Relaxed structures from a DFT study of interstitial H in amorphous In-W oxide (In:W = 14:1)

They can include metastable forms and reference structures, such as a clean host or a free molecule. Learned potentials proposed many of the starting structures, and made any amorphous part.

A periodic cell (HIn56O96W4, charge +1), relaxed in r2SCAN:
157
Lattice="12.6069 0 0 0 12.6069 0 0 0 12.6069" pbc="T T T"
O 4.486 3.769 0.141
In 6.621 3.082 0.187
O 1.18 9.438 0.262
O 8.28 1.747 0.417
O 12.096 4.702 0.485
In 1.549 5.292 0.483
O 5.403 1.285 0.597
In 10.92 12.578 0.797
O 11.163 2.089 0.94
O 2.503 0.625 1.029
O 1.764 3.187 1.012
O 9.39 4.299 0.997
O 9.014 11.644 0.995
In 7.081 12.568 0.987
In 10.659 6.093 1.105
O 8.884 8.258 1.064
O 6.668 6.514 1.175
O 5.9 10.806 1.293
In 4.824 5.573 1.371
O 0.049 11.617 1.351
In 3.693 2.225 1.48
O 12.116 7.57 1.546
In 2.794 8.535 1.48
O 2.931 6.413 1.615
In 6.67 8.608 1.719
O 2.838 10.674 1.892
O 6.265 4.004 2.056
In 12.4 9.689 2.125
In 12.545 3.22 2.221
In 9.302 2.259 2.326
In 7.989 5.286 2.373
O 4.725 8.568 2.574
O 0.969 5.055 2.703
In 1.527 12.328 2.757
O 10.458 0.391 2.94
O 7.687 0.654 2.956
O 9.787 6.254 2.962
In 4.579 10.83 3.026
In 9.002 11.424 3.051
O 1.349 8.585 3.156
O 10.504 9.898 3.168
O 7.752 9.533 3.278
O 0.802 1.609 3.372
O 3.771 3.046 3.388
In 0.222 6.854 3.61
In 9.425 8.136 3.638
O 10.905 3.04 3.684
O 4.701 5.651 3.661
O 8.15 3.622 3.781
In 2.712 4.982 3.859
O 3.246 0.039 3.992
O 7.303 6.636 4.014
O 0.266 10.908 4.009
In 5.805 3.824 4.124
In 11.592 1.181 4.515
In 4.348 7.69 4.517
O 3.649 9.763 4.735
O 5.8 11.546 4.701
O 11.375 7.981 4.825
In 2.597 1.917 4.878
O 2.385 6.866 4.904
In 7.279 0.692 4.988
O 12.283 5.296 4.954
In 1.603 9.664 5.068
In 11.102 10.292 5.186
O 8.794 11.402 5.222
In 9.591 3.62 5.324
In 7.165 9.989 5.317
O 5.937 2.257 5.39
O 9.274 1.586 5.628
O 2.433 3.913 5.619
O 6.032 8.203 5.617
O 8.653 8.267 5.65
O 8.956 5.616 5.933
W 7.381 6.604 5.853
In 3.867 11.725 5.873
O 0.596 1.814 5.953
O 11.34 12.261 5.974
O 6.12 5.279 6.12
In 11.082 6.287 6.221
O 1.833 11.35 6.328
In 0.507 3.951 6.432
O 3.567 1.186 6.692
O 0.932 8.679 6.839
O 10.966 3.919 6.947
In 2.123 6.998 7.02
In 0.498 0.063 7.083
In 9.515 0.149 7.124
O 7.125 0.396 7.093
O 4.164 7.192 7.092
O 10.664 9.966 7.2
In 5.546 1.917 7.444
O 7.268 9.997 7.477
O 4.355 10.508 7.468
O 0.51 5.871 7.567
O 7.24 7.248 7.645
In 8.937 8.74 7.756
In 4.833 5.432 7.943
O 10.493 7.233 7.87
In 5.492 8.749 7.969
O 7.142 3.126 8.224
O 11.294 0.997 8.295
O 4.201 3.471 8.346
In 12.06 8.729 8.302
H 11.44 10.938 8.334
In 2.631 2.055 8.524
O 0.922 3.319 8.473
In 6.716 11.677 8.687
O 1.694 0.158 8.854
In 11.284 3.065 8.873
O 4.98 0.404 8.989
O 8.793 12.181 9.114
O 8.744 5.132 9.154
O 11.96 10.904 9.188
In 3.486 11.226 9.198
O 2.942 6.083 9.37
In 0.848 5.379 9.631
O 5.932 5.018 9.67
O 9.862 8.875 9.664
O 2.694 9.052 9.709
O 5.6 10.227 9.665
W 7.601 3.932 9.764
In 10.248 6.525 9.843
O 5.029 7.64 9.809
O 12.445 7.466 9.889
In 12.277 0.336 10.052
O 11.401 4.791 10.12
O 9.3 2.831 10.288
In 10.053 10.843 10.34
O 3.295 2.144 10.643
O 6.699 2.302 10.706
In 3.899 4.298 10.724
W 3.352 7.703 10.702
O 12.17 2.341 10.787
O 8.332 7.249 10.823
In 8.475 0.94 10.939
In 4.974 0.883 11.083
O 1.801 4.316 11.189
O 10.453 0.055 11.297
O 3.804 11.589 11.283
In 6.414 6.618 11.365
O 8.337 10.181 11.362
O 6.745 12.269 11.393
O 0.926 0.123 11.582
O 7.399 4.643 11.572
O 1.815 7.033 11.641
In 5.655 10.313 11.727
In 1.459 2.152 11.829
O 4.396 6.164 11.771
O 10.548 7.087 11.874
In 12.447 8.192 11.883
W 9.02 8.608 11.909
In 10.726 3.457 11.957
O 10.764 9.588 12.04
O 3.9 8.767 12.126
O 6.738 8.591 12.224
In 2.108 11.392 12.586

A periodic cell (HIn56O96W4, charge +1), relaxed in HSE06:
157
Lattice="12.6069 0 0 0 12.6069 0 0 0 12.6069" pbc="T T T"
In 6.6 3.087 0.213
O 4.453 3.796 0.212
O 1.175 9.456 0.244
O 8.255 1.76 0.466
O 12.086 4.7 0.504
In 1.527 5.289 0.515
O 5.381 1.307 0.589
In 10.897 12.584 0.813
O 11.124 2.091 0.961
O 1.731 3.159 1
O 9.4 4.351 0.96
O 8.91 8.289 1.026
O 8.998 11.673 1
In 7.053 12.585 1.007
O 2.52 0.592 1.06
In 10.657 6.119 1.074
O 6.678 6.539 1.21
O 5.881 10.826 1.302
O 0.025 11.618 1.34
In 4.83 5.606 1.399
In 3.66 2.219 1.477
O 12.119 7.578 1.533
In 2.769 8.537 1.473
O 2.912 6.422 1.615
In 6.664 8.629 1.703
O 2.82 10.657 1.886
O 6.287 4.026 2.063
In 12.387 9.694 2.12
In 12.535 3.203 2.222
In 9.3 2.242 2.353
In 8.008 5.284 2.367
O 4.717 8.569 2.553
O 0.959 5.041 2.716
In 1.517 12.319 2.745
O 9.776 6.288 2.924
O 10.44 0.392 2.964
O 7.669 0.617 2.972
In 4.551 10.829 3.023
In 8.985 11.411 3.038
O 1.318 8.592 3.159
O 10.497 9.905 3.162
O 7.747 9.503 3.266
O 0.795 1.589 3.365
O 3.765 3.015 3.385
In 0.204 6.858 3.588
In 9.424 8.146 3.636
O 10.931 3.024 3.714
O 8.205 3.599 3.741
O 4.689 5.619 3.652
In 2.704 4.963 3.855
O 3.224 0.004 3.992
O 7.29 6.576 4.04
O 0.233 10.924 4.006
In 5.785 3.792 4.087
In 11.613 1.167 4.515
In 4.359 7.692 4.467
O 3.623 9.749 4.721
O 5.788 11.503 4.704
O 11.344 7.972 4.789
In 2.591 1.887 4.878
O 2.441 6.858 4.865
In 7.282 0.649 4.99
O 12.33 5.359 5.002
In 1.579 9.694 5.044
In 11.056 10.341 5.177
O 8.795 11.357 5.19
In 9.589 3.595 5.331
In 7.156 9.955 5.307
O 5.992 2.258 5.36
O 2.396 3.879 5.575
O 6.015 8.165 5.603
O 8.641 8.238 5.637
O 9.241 1.584 5.652
O 8.934 5.581 5.938
W 7.354 6.576 5.861
In 3.852 11.692 5.874
O 0.596 1.806 5.951
O 11.326 12.287 6.011
O 6.108 5.28 6.159
In 11.007 6.304 6.157
O 1.814 11.348 6.318
In 0.515 3.967 6.446
O 3.587 1.136 6.655
O 0.912 8.672 6.783
O 10.984 3.91 6.938
In 2.13 7.028 6.933
In 0.514 0.076 7.09
O 7.118 0.384 7.079
In 9.536 0.23 7.175
O 4.147 7.179 7.179
O 10.681 9.931 7.174
In 5.564 1.915 7.397
O 7.254 9.978 7.462
O 4.332 10.484 7.479
O 0.631 5.857 7.606
O 7.248 7.258 7.633
In 8.938 8.727 7.729
O 10.511 7.205 7.856
In 4.79 5.4 7.982
In 5.486 8.737 8.001
O 4.219 3.419 8.144
O 11.298 1.032 8.327
O 7.164 3.082 8.276
In 12.061 8.706 8.259
H 11.445 10.939 8.31
In 2.668 2.066 8.499
O 0.944 3.3 8.475
In 6.729 11.671 8.658
O 1.72 0.182 8.837
In 11.344 3.093 8.878
O 5.002 0.406 8.989
O 8.787 12.202 9.109
O 8.703 5.127 9.217
O 11.943 10.929 9.169
In 3.526 11.264 9.197
O 3.048 5.99 9.49
In 0.889 5.417 9.65
O 9.849 8.875 9.627
O 5.873 4.933 9.695
O 2.732 8.992 9.708
O 5.617 10.25 9.665
W 7.574 3.914 9.8
In 10.246 6.52 9.829
O 12.472 7.5 9.867
O 5.071 7.64 9.858
In 12.268 0.346 10.072
O 11.428 4.814 10.097
In 10.049 10.845 10.303
O 9.273 2.844 10.356
O 3.335 2.217 10.621
W 3.39 7.699 10.734
O 6.704 2.295 10.751
O 12.147 2.351 10.804
In 3.893 4.358 10.827
O 8.348 7.255 10.842
In 8.477 0.945 10.987
In 4.987 0.902 11.072
O 1.775 4.333 11.225
O 10.45 0.039 11.302
O 8.356 10.187 11.342
O 3.809 11.604 11.272
In 6.446 6.633 11.411
O 6.749 12.283 11.428
O 0.983 0.168 11.548
O 7.344 4.647 11.601
O 1.833 7.031 11.635
In 5.674 10.334 11.722
In 1.459 2.203 11.776
O 10.576 7.107 11.844
In 12.465 8.214 11.85
O 4.45 6.2 11.851
W 9.046 8.626 11.887
In 10.708 3.466 11.977
O 10.775 9.592 11.987
O 3.897 8.782 12.135
O 6.751 8.621 12.229
In 2.114 11.409 12.581

A periodic cell (HIn56O96W4, charge +1), relaxed in r2SCAN:
157
Lattice="12.6069 0 0 0 12.6069 0 0 0 12.6069" pbc="T T T"
In 6.62 3.094 0.204
O 4.478 3.787 0.162
O 1.189 9.442 0.231
O 8.273 1.752 0.479
O 12.087 4.691 0.51
In 1.521 5.296 0.491
O 5.412 1.303 0.621
In 10.917 12.557 0.774
O 9.401 4.354 0.931
O 11.135 2.072 0.981
O 1.752 3.17 1.019
O 8.918 8.335 1.013
O 9.016 11.625 0.994
In 7.082 12.569 1.016
O 2.567 0.591 1.066
In 10.656 6.138 1.055
O 6.688 6.528 1.164
O 5.901 10.809 1.301
O 0.048 11.606 1.336
In 4.822 5.608 1.359
In 3.688 2.238 1.485
In 2.791 8.533 1.458
O 2.907 6.427 1.581
O 12.125 7.561 1.57
In 6.681 8.62 1.673
O 2.828 10.649 1.883
O 6.255 4.021 2.075
In 12.405 9.668 2.072
In 12.54 3.201 2.237
In 8.004 5.244 2.342
In 9.326 2.181 2.376
O 4.73 8.551 2.538
O 0.966 5.037 2.709
In 1.544 12.33 2.728
O 9.755 6.264 2.915
O 10.48 0.328 2.966
O 7.725 0.534 3.018
In 4.569 10.855 3.001
In 9.047 11.35 3.037
O 1.345 8.592 3.152
O 10.546 9.867 3.228
O 7.756 9.495 3.269
O 0.83 1.595 3.393
O 3.757 3.019 3.411
O 4.631 5.636 3.634
In 0.218 6.833 3.605
O 10.953 2.959 3.732
O 8.217 3.546 3.731
In 9.435 8.113 3.666
In 2.672 4.929 3.888
O 7.224 6.449 4.03
O 0.318 10.933 3.981
O 3.262 12.604 3.988
In 5.762 3.847 4.125
In 11.654 1.088 4.537
In 4.3 7.646 4.452
O 3.724 9.748 4.725
O 5.8 11.543 4.69
O 11.346 7.895 4.811
In 2.579 1.864 4.898
O 2.332 6.859 4.888
In 7.249 0.712 5.014
O 12.279 5.253 4.962
In 1.697 9.705 5.005
In 11.373 10.108 5.209
O 8.66 11.3 5.244
In 9.623 3.586 5.316
In 6.988 9.866 5.255
O 5.952 2.298 5.392
O 2.414 3.857 5.632
O 5.949 8.086 5.596
O 8.535 8.17 5.603
O 9.252 1.551 5.661
W 7.342 6.504 5.852
H 9.219 10.851 5.922
In 3.891 11.748 5.886
O 0.608 1.707 6.02
O 8.918 5.534 5.965
O 11.296 12.182 5.989
O 6.02 5.237 6.156
In 11.123 6.235 6.281
O 1.852 11.346 6.318
In 0.504 3.888 6.446
O 3.604 1.175 6.684
O 0.696 8.777 6.705
O 10.973 3.898 6.971
In 1.989 7.143 6.971
O 10.366 9.961 7.009
O 7.072 0.412 7.08
O 4.031 7.238 7.132
In 0.432 12.524 7.18
In 9.613 0.32 7.274
O 7.191 9.959 7.41
In 5.553 1.954 7.454
O 4.341 10.516 7.469
O 0.532 5.853 7.552
O 7.168 7.195 7.643
In 8.828 8.65 7.728
O 10.467 7.259 7.84
In 4.739 5.463 7.964
In 5.43 8.734 7.972
O 7.191 3.103 8.243
O 11.326 1.061 8.336
O 4.2 3.46 8.314
In 11.891 9.012 8.323
In 2.64 2.046 8.508
O 0.944 3.327 8.499
In 6.693 11.666 8.624
O 1.743 0.145 8.869
In 11.326 3.104 8.93
O 4.98 0.414 9.004
O 8.745 12.252 9.105
O 8.756 5.149 9.18
O 11.998 10.983 9.179
In 3.484 11.263 9.197
O 3.011 6.018 9.427
O 5.927 5.003 9.65
In 0.884 5.433 9.627
O 9.873 8.922 9.577
O 2.737 9.023 9.67
O 5.606 10.236 9.651
W 7.599 3.955 9.772
In 10.29 6.558 9.811
O 5.059 7.629 9.807
O 12.465 7.571 9.765
In 12.302 0.294 10.089
O 11.451 4.844 10.125
In 10.104 10.903 10.188
O 9.3 2.853 10.328
O 3.312 2.173 10.644
O 6.707 2.314 10.733
In 3.909 4.317 10.747
W 3.381 7.701 10.702
O 12.146 2.338 10.815
O 8.382 7.298 10.806
In 8.465 0.951 10.967
In 4.982 0.901 11.093
O 1.794 4.335 11.205
O 10.431 0.07 11.295
O 8.387 10.234 11.279
O 3.816 11.594 11.285
In 6.462 6.647 11.367
O 6.742 12.284 11.437
O 0.96 0.186 11.625
O 7.38 4.663 11.586
O 1.804 7.033 11.582
In 5.668 10.344 11.708
In 1.457 2.216 11.793
O 4.439 6.19 11.791
O 10.618 7.146 11.83
In 12.49 8.258 11.755
W 9.078 8.685 11.862
In 10.702 3.451 11.993
O 10.805 9.643 11.972
O 3.898 8.777 12.113
O 6.757 8.637 12.19
In 2.124 11.405 12.576

A periodic cell (HIn56O96W4, charge +1), relaxed in HSE06:
157
Lattice="12.6069 0 0 0 12.6069 0 0 0 12.6069" pbc="T T T"
In 6.602 3.099 0.235
O 4.451 3.817 0.225
O 1.18 9.46 0.218
O 8.254 1.769 0.529
O 12.077 4.686 0.533
In 1.499 5.287 0.512
O 5.396 1.324 0.624
O 9.391 4.492 0.806
In 10.904 12.555 0.778
O 11.078 2.073 1.023
O 1.715 3.143 1.003
In 10.667 6.185 1.016
O 8.954 8.377 0.97
O 9.013 11.655 1.018
In 7.067 12.585 1.036
O 2.598 0.559 1.085
O 6.693 6.55 1.193
O 5.9 10.824 1.306
O 0.029 11.606 1.336
In 4.825 5.639 1.377
In 2.774 8.53 1.449
In 3.655 2.24 1.479
O 2.888 6.436 1.557
O 12.115 7.573 1.613
In 6.681 8.634 1.663
O 2.82 10.632 1.875
O 6.281 4.043 2.091
In 12.408 9.668 2.07
In 12.528 3.192 2.247
In 8.042 5.223 2.322
In 9.325 2.083 2.442
O 4.725 8.546 2.52
O 0.959 5.028 2.718
In 1.562 12.314 2.714
O 9.745 6.293 2.872
O 10.485 0.291 3.006
O 7.727 0.495 3.042
In 4.555 10.838 2.992
In 9.044 11.318 3.043
O 1.334 8.601 3.162
O 10.555 9.858 3.242
O 7.768 9.459 3.259
O 0.857 1.573 3.369
O 3.742 3.007 3.399
O 4.594 5.626 3.619
In 0.207 6.839 3.606
O 8.325 3.512 3.673
In 9.453 8.104 3.679
O 11.006 2.899 3.793
In 2.648 4.92 3.895
O 0.313 10.947 3.986
O 3.26 12.573 3.99
In 5.717 3.857 4.095
O 7.209 6.318 4.059
In 4.296 7.644 4.422
In 11.735 1.036 4.519
O 3.72 9.727 4.718
O 5.792 11.488 4.656
O 11.336 7.878 4.821
In 2.588 1.84 4.891
O 2.354 6.856 4.877
In 7.232 0.687 5.023
O 12.311 5.283 4.993
In 1.707 9.737 4.99
In 6.976 9.826 5.243
In 11.39 10.086 5.207
O 8.633 11.273 5.23
O 6 2.339 5.347
In 9.632 3.534 5.331
O 2.392 3.826 5.599
O 5.95 8.035 5.553
O 8.521 8.12 5.584
O 9.165 1.54 5.756
W 7.328 6.459 5.859
H 9.203 10.853 5.907
In 3.924 11.734 5.888
O 0.629 1.692 6.009
O 8.903 5.484 5.985
O 11.334 12.183 6.009
O 5.999 5.239 6.204
In 11.095 6.207 6.28
O 1.879 11.347 6.312
In 0.521 3.889 6.457
O 3.607 1.147 6.656
O 0.678 8.808 6.673
In 1.979 7.183 6.929
O 6.841 0.363 7.015
O 10.999 3.884 6.971
O 10.36 9.942 6.976
O 4.009 7.247 7.189
In 0.492 12.537 7.182
In 9.731 0.327 7.292
In 5.53 1.982 7.397
O 7.176 9.933 7.391
O 4.345 10.51 7.486
O 0.6 5.851 7.564
O 7.167 7.198 7.63
In 8.819 8.632 7.695
O 10.462 7.237 7.839
In 4.701 5.451 7.981
In 5.427 8.725 8
O 4.183 3.442 8.173
O 7.183 3.058 8.292
In 11.862 9.027 8.3
O 11.384 1.087 8.361
In 2.672 2.046 8.513
O 0.967 3.311 8.501
In 6.67 11.666 8.576
O 1.771 0.151 8.871
In 11.388 3.127 8.944
O 4.949 0.426 9.039
O 8.729 12.284 9.04
O 8.705 5.139 9.236
O 11.963 11.008 9.163
In 3.521 11.3 9.202
O 3.058 5.99 9.486
O 9.855 8.942 9.532
In 0.913 5.484 9.633
O 5.863 4.934 9.654
O 12.496 7.626 9.718
O 2.773 9.006 9.681
O 5.632 10.259 9.655
W 7.552 3.938 9.8
In 10.269 6.547 9.803
O 5.087 7.631 9.839
In 12.296 0.289 10.113
O 11.483 4.88 10.087
In 10.065 10.924 10.139
O 9.268 2.866 10.382
O 3.334 2.235 10.648
W 3.405 7.708 10.72
O 6.702 2.313 10.778
O 12.113 2.349 10.846
In 3.911 4.365 10.824
O 8.409 7.304 10.832
In 8.457 0.969 10.996
In 4.985 0.915 11.101
O 1.78 4.366 11.222
O 10.411 0.065 11.29
O 8.398 10.244 11.267
O 3.829 11.595 11.292
In 6.487 6.671 11.412
O 6.755 12.306 11.471
O 0.996 0.222 11.609
O 7.294 4.668 11.599
O 1.808 7.048 11.556
In 1.445 2.264 11.748
In 12.518 8.315 11.679
In 5.697 10.368 11.704
O 4.472 6.219 11.83
O 10.672 7.194 11.789
W 9.117 8.712 11.839
O 10.819 9.67 11.911
In 10.667 3.455 12.026
O 3.892 8.782 12.123
O 6.764 8.662 12.196
In 2.138 11.42 12.569

A periodic cell (HIn56O96W4, charge +1), relaxed in r2SCAN:
157
Lattice="12.6069 0 0 0 12.6069 0 0 0 12.6069" pbc="T T T"
In 2.128 11.475 0.071
In 6.573 3.123 0.237
O 4.447 3.841 0.173
O 1.148 9.544 0.233
O 12.013 4.707 0.433
O 8.224 1.806 0.484
In 1.419 5.38 0.48
O 5.356 1.352 0.58
O 9.276 4.545 0.774
In 10.559 6.225 0.83
In 10.868 12.577 0.848
O 1.71 3.194 0.921
O 10.994 2.12 0.999
O 8.879 8.197 0.958
O 8.931 11.68 0.99
In 6.987 12.6 1.03
O 6.627 6.533 1.122
O 12.066 7.602 1.286
O 5.825 10.825 1.32
O 2.727 0.442 1.353
In 4.788 5.598 1.407
O 12.605 11.631 1.404
In 3.599 2.258 1.454
In 2.703 8.486 1.469
O 2.86 6.376 1.607
In 6.638 8.614 1.718
O 2.733 10.545 1.993
O 6.29 4.055 2.09
In 12.391 9.645 2.084
In 12.512 3.162 2.151
In 9.242 2.164 2.449
In 8.05 5.313 2.364
O 4.691 8.546 2.569
O 0.838 5.021 2.7
O 10.052 6.321 2.885
In 1.469 12.244 2.863
O 10.426 0.359 2.993
O 7.637 0.629 2.981
In 8.957 11.391 3.041
O 1.172 8.301 3.079
O 10.505 9.918 3.128
In 4.491 10.801 3.054
O 7.745 9.537 3.241
O 0.785 1.59 3.322
O 3.71 3.057 3.378
In 12.317 6.659 3.415
O 4.632 5.644 3.611
In 9.409 8.152 3.597
O 10.964 3.027 3.697
O 8.28 3.647 3.715
In 2.597 5.066 3.845
O 7.446 6.744 3.873
In 5.745 3.793 4.096
O 0.369 10.762 4.079
O 3.085 12.511 4.19
In 11.632 1.196 4.517
In 4.398 7.648 4.502
O 5.704 11.472 4.72
O 11.428 8.116 4.783
O 3.497 9.678 4.762
In 2.617 1.895 4.885
In 7.263 0.64 5.013
O 2.499 6.879 5.021
In 1.498 9.194 4.989
O 12.112 5.378 5.125
In 11.148 10.361 5.162
O 8.752 11.374 5.21
O 5.85 2.166 5.308
In 9.736 3.705 5.315
In 7.127 9.993 5.314
O 2.308 3.909 5.55
O 9.165 1.653 5.635
O 6.026 8.225 5.596
O 8.653 8.282 5.598
O 6.219 5.191 5.806
W 7.496 6.593 5.778
O 0.666 1.673 5.932
O 8.94 5.571 5.87
In 3.656 11.504 5.938
O 11.276 12.319 5.959
In 0.43 3.866 6.448
In 11.741 6.864 6.505
O 3.482 0.973 6.693
O 0.9 8.205 6.782
O 1.41 10.84 6.833
O 10.998 3.55 6.976
O 7.09 0.327 7.104
In 0.423 0.037 7.182
In 9.555 0.31 7.172
In 2.344 6.698 7.157
O 4.364 6.952 7.17
O 10.989 9.839 7.177
In 5.475 1.756 7.356
O 7.19 7.076 7.543
O 7.361 9.892 7.528
O 4.31 10.372 7.494
In 9.184 8.818 7.582
In 5.205 5.13 7.668
O 0.597 5.688 7.669
O 10.217 7.026 7.802
In 5.553 8.652 7.929
O 4.164 3.377 7.953
O 6.936 3.129 8.204
In 0.311 9.555 8.28
O 11.361 0.859 8.412
O 0.911 3.088 8.447
In 2.66 2.001 8.477
In 6.779 11.618 8.72
O 1.762 0.103 8.928
In 11.4 3.006 8.923
O 4.977 0.364 9.011
O 8.55 5.02 9.108
O 8.81 12.24 9.115
In 3.524 11.236 9.231
O 2.75 6.354 9.376
H 10.854 8.596 9.542
O 12.398 7.898 9.643
O 9.906 8.92 9.618
O 5.735 4.945 9.666
In 9.996 6.368 9.71
O 2.557 9.187 9.688
O 5.589 10.242 9.676
O 12.185 10.847 9.749
W 7.451 3.824 9.794
In 0.692 5.784 9.789
O 4.952 7.762 9.847
O 11.377 4.848 10.081
In 12.411 0.273 10.2
O 9.183 2.823 10.333
In 10.147 10.944 10.269
O 3.351 2.307 10.566
O 6.658 2.264 10.74
O 8.232 7.306 10.703
W 3.287 7.809 10.654
O 12.051 2.352 10.839
In 3.881 4.428 10.754
In 8.47 0.908 11.039
In 4.939 0.911 11.085
O 1.762 4.488 11.122
O 8.338 10.21 11.16
O 3.805 11.636 11.335
O 10.45 0.101 11.367
In 6.357 6.672 11.417
O 6.725 12.285 11.442
O 7.232 4.672 11.53
In 1.418 2.436 11.61
O 1.645 7.118 11.603
O 10.518 7.199 11.588
In 12.42 8.426 11.713
In 5.61 10.364 11.749
O 1.08 0.394 11.753
O 4.302 6.269 11.758
W 8.98 8.657 11.811
In 10.585 3.451 11.987
O 10.661 9.648 12.045
O 3.793 8.823 12.132
O 6.743 8.674 12.219

A periodic cell (HIn56O96W4, charge +1), relaxed in HSE06:
157
Lattice="12.6069 0 0 0 12.6069 0 0 0 12.6069" pbc="T T T"
In 2.141 11.477 0.04
O 1.147 9.568 0.22
In 6.553 3.124 0.288
O 4.425 3.852 0.251
O 12.017 4.72 0.444
O 8.204 1.819 0.545
In 1.42 5.377 0.467
O 5.337 1.357 0.601
O 9.276 4.633 0.701
In 10.584 6.263 0.818
O 1.693 3.189 0.913
O 8.9 8.199 0.909
In 10.867 12.588 0.86
O 10.986 2.131 1.03
O 8.931 11.717 0.976
In 6.965 0.007 1.056
O 6.613 6.543 1.145
O 2.704 0.444 1.315
O 12.08 7.632 1.298
O 5.829 10.826 1.32
In 4.78 5.616 1.437
O 12.594 11.634 1.389
In 3.575 2.246 1.469
In 2.67 8.493 1.465
O 2.847 6.401 1.571
In 6.62 8.609 1.707
O 2.731 10.55 1.97
O 6.316 4.071 2.136
In 12.382 9.664 2.095
In 12.524 3.168 2.173
In 8.091 5.286 2.359
In 9.262 2.109 2.481
O 4.677 8.549 2.572
O 0.844 5.035 2.703
In 1.486 12.235 2.833
O 10.057 6.328 2.86
O 10.43 0.331 3.014
O 7.65 0.583 2.996
In 4.484 10.765 3.023
In 8.946 11.341 2.993
O 1.163 8.361 3.125
O 10.502 9.899 3.116
O 7.759 9.468 3.21
O 0.813 1.57 3.303
O 3.708 3.021 3.386
In 12.347 6.692 3.428
O 4.588 5.63 3.602
In 9.433 8.127 3.623
O 8.399 3.625 3.669
O 11.039 2.974 3.752
In 2.575 5.049 3.866
O 7.448 6.658 3.894
In 5.683 3.786 4.101
O 0.303 10.837 4.08
O 3.099 12.485 4.165
In 11.696 1.137 4.506
In 4.35 7.66 4.494
O 5.718 11.407 4.68
O 11.393 8.103 4.777
O 3.463 9.688 4.767
In 2.615 1.85 4.883
In 7.334 0.624 5.018
O 2.51 6.835 5.036
In 1.451 9.328 5.03
O 12.136 5.394 5.125
O 8.762 11.297 5.124
In 11.058 10.417 5.158
O 5.927 2.16 5.277
In 9.781 3.688 5.314
In 7.14 9.933 5.278
O 2.29 3.853 5.514
O 6.005 8.188 5.556
O 8.625 8.22 5.59
O 9.133 1.675 5.71
O 6.157 5.173 5.827
W 7.463 6.54 5.773
O 0.689 1.629 5.923
O 8.873 5.493 5.91
In 3.83 11.524 5.882
O 11.239 12.351 6.014
In 0.456 3.871 6.438
In 11.736 6.86 6.499
O 3.541 0.934 6.655
O 0.86 8.209 6.745
O 1.263 10.804 6.841
O 11.043 3.545 6.979
O 7.05 0.271 7.059
O 10.901 9.8 7.128
In 0.431 0.044 7.21
In 2.317 6.765 7.157
O 4.337 6.981 7.204
In 9.616 0.443 7.271
In 5.52 1.751 7.313
O 7.172 7.078 7.521
O 7.342 9.873 7.496
O 4.281 10.366 7.485
In 9.137 8.757 7.573
In 5.122 5.148 7.671
O 0.616 5.696 7.68
O 4.193 3.334 7.825
O 10.226 7.006 7.813
In 5.545 8.658 7.926
In 0.175 9.567 8.22
O 7.007 2.994 8.292
O 11.393 0.945 8.44
O 0.984 3.062 8.409
In 2.729 1.978 8.466
In 6.795 11.616 8.685
O 1.812 0.103 8.898
In 11.523 3.073 8.927
O 4.994 0.378 9.014
O 8.796 12.293 9.121
O 8.504 5.013 9.171
In 3.545 11.261 9.217
O 2.746 6.416 9.372
H 10.814 8.607 9.543
O 5.686 4.842 9.626
O 12.406 7.976 9.629
O 9.873 8.931 9.601
O 12.098 10.939 9.643
In 9.982 6.341 9.711
O 2.638 9.213 9.731
O 5.614 10.268 9.661
W 7.418 3.803 9.832
In 0.72 5.859 9.806
O 4.978 7.77 9.86
O 11.426 4.89 10.056
In 12.375 0.303 10.223
In 10.111 10.964 10.268
O 9.139 2.855 10.443
O 3.38 2.32 10.567
W 3.321 7.822 10.65
O 8.237 7.3 10.718
O 6.638 2.266 10.821
In 3.911 4.414 10.835
O 12.06 2.386 10.86
In 4.952 0.907 11.091
In 8.459 0.933 11.102
O 1.788 4.494 11.112
O 8.337 10.208 11.161
O 3.831 11.63 11.329
O 10.439 0.115 11.382
In 6.376 6.687 11.478
O 6.734 12.298 11.484
In 1.437 2.447 11.598
O 7.122 4.671 11.556
O 1.614 7.114 11.581
O 10.538 7.212 11.559
O 1.117 0.4 11.694
In 12.433 8.442 11.706
In 5.647 10.38 11.73
O 4.328 6.263 11.751
W 8.998 8.657 11.787
In 10.58 3.463 12.021
O 10.669 9.651 11.997
O 6.745 8.687 12.224
O 3.786 8.786 12.157
